the gas-phase dissociation SiCl3Br → SiCl3 + Br by PBE0-D3(BJ)//ωB97X-D3(BJ) (remark: not checked against measurements) -> BDE at 0 K 3.83 eV
the gas-phase dissociation MoFCl2 → MoFCl + Cl by B2GP-PLYP-D3(BJ)//ωB97X-D3(BJ) (remark: not checked against measurements) -> BDE at 0 K 4.08 eV